anatase cell of 16 TiO2 units in which lead replaces 1 of the titanium atoms and fluorine replaces 2 of the oxygen atoms, minimum-energy configuration among those examined, at zero applied stress by GGA-PBEsol (remark: the same calculation in r2SCAN+rVV10 missed its lab check; the rutile cell can't hold a distortion that may lower it; these methods wrongly put other TiO2 phases below rutile) => energy difference ΔE relative to the rutile structure -121.4 meV per formula unit
clean Si0.5Ge0.5(001)-(2×1) strained to Si (−2.0%), reaction Sn (adatom) + Si (top layer) → Sn (top layer) + Si (adatom) (an adatom's exchange into the top layer), surface supercell of 2.36 nm² by r²SCAN+rVV10 (remark: not checked against measurements; one random arrangement of the alloy) => reaction energy (ΔE_rxn) 0.62 eV, ΔE_rxn, product at the best site found 0.49 eV
bixbyite In2O3 in Ia-3, #206, Al_In-N_O complex, charge 0, C1 symmetry, atom: the defect's Al, with 5 O and 1 N as neighbours by r2SCAN meta-GGA => on-site force constant along the stiffest axis (all other atoms fixed) 16.4 eV/Å², on-site force constant along the intermediate principal axis (all other atoms fixed) 11.8 eV/Å², self-force constant along the softest principal axis with the rest of the lattice frozen 9.43 eV/Å²
amorphous In-Ga-Zn-O (In:Ga:Zn = 1:1:2), O atom (bonded to 1 Ga and 2 Zn at 1.82 to 1.95 Å), melt-quench model no. 8, without defects by HSE06 on r²SCAN geometries (remark: such values missed their lab check; a learned potential made the glass; the sign means little, as η is near 1) => ¹⁷O NMR quadrupolar coupling parameter C_Q 4.94 MHz
Ir in Fm-3m, #225, brittle cleavage along a (111) sheet of Ag solutes occupying Ir lattice sites, 3.91 Ag atoms/nm² (1 per 4 primitive surface cells), charge-neutral supercell, cleaved between atomic layers 2.22 Å apart by r2SCAN meta-GGA (remark: not checked against measurements) => relaxed work of separation W_sep (both surfaces combined) 4.29 J/m²
reaction Si2H6* → 2 SiH3* on Rh(211) precovered with 1.7 hfac per nm², 1.78 nm² cell, hfac: hexafluoroacetylacetonate by RPBE//rev-vdW-DF2 (remark: an adsorbed state may be short-lived; only a state on top of the layer, and a chemisorbed one may have been missed; it may split as it lands; the layer has a lower arrangement that the search missed; the layer rearranges into a higher form than its reference, and a lower one may exist; the search may have missed a lower arrangement of the layer; the path may rise further; only an estimate, as no saddle converged; the reactant is unbound in this method, so this means little) => reaction barrier measured from the adsorbed reactant 0.88 eV
reaction Ni(CH3CH(CH2)NCHCHNCH(CH3)CH3)(iPr-dad)* → Ni(iPr-dad)* + CH3CH(CH2)NCHCHNCH(CH3)CH3* on Al-terminated NiAl(100), iPr-dad: 1,4-diisopropyl-1,4-diazabutadiene by rev-vdW-DF2 (remark: this method puts whole depositions too far uphill) => reaction energy with each species adsorbed separately -1.13 eV
α-Al2O3 in R-3c, F on O's site next to F on O's site, charge -1, spin 1/2, about C1 symmetry, nucleus: F with 2 Al at 1.89 to 1.93 Å and 1 F at 2.06 Å, part of the defect, 1.89 Å from the atom with the most spin by HSE06 hybrid DFT (remark: this charge is never the stable one; in a test radical the isotropic part was over 25% off the all-electron value) => ¹⁹F hyperfine A-tensor eigenvalue with the smallest absolute value 12.9 MHz, intermediate-magnitude principal value of the ¹⁹F hyperfine tensor 36.8 MHz, largest-magnitude principal value of the ¹⁹F hyperfine tensor 167 MHz, core contribution to the ¹⁹F Fermi-contact hyperfine coupling -34.3 MHz
the reaction HCOOH* → COOH* + H* on Mo(110) precovered with 4.5 N(CH3)2 per nm², 1.12 nm² cell by harmonic transition-state theory on optB88-vdW//rev-vdW-DF2 (remark: the same calculation in rev-vdW-DF2 missed its lab check on clean surfaces' barriers; the layer rearranges into a higher form than its reference, and a lower one may exist; any barrier to entering the layer is left out) => log10 of the probability of reaction per impinging gas molecule at 300 °C, provided the layer does not block it 0.0
IrSi in Pnma, Nb on Si's site by RPBE on r²SCAN geometries (remark: not checked against measurements) => Nb impurity formation energy, referenced to bulk Nb and bulk Si 1.33 eV
NH2/NH-terminated β-Si3N4(0001) (6.0 NH2 nm⁻², 6.0 NH nm⁻²), band of the antisymmetric Si-N stretch of N bonded to Hf and two Si (one mode per cell) at the reacting site before the step N-HfCl3* + N2H4 → N-HfCl2(NHNH2)* + HCl (earlier: HfCl4 binds at N-H and loses Cl as HCl), simulation cell of 1.5 nm² by r²SCAN+rVV10 (remark: such values missed their lab check in r2SCAN+rVV10) => harmonic vibrational frequency 1045 cm-1, harmonic frequency ω of the deuterated analog (D for H) 1044 cm-1
otherwise H-terminated C(110) diamond surface, reaction PH2* → PH* + H* (decomposition of an adsorbed fragment; the group's H moves to a surface C atom that is bonded to its site) at two bonded surface atoms (C-PH2 and bare C), simulation cell of area 1.07 nm² by HSE06-D3(BJ)//r²SCAN+rVV10 with a CCSD(T) cluster correction (remark: r2SCAN+rVV10 missed its lab check on barriers) => barrier height ΔE‡ 0.80 eV, ΔE‡_rev 1.63 eV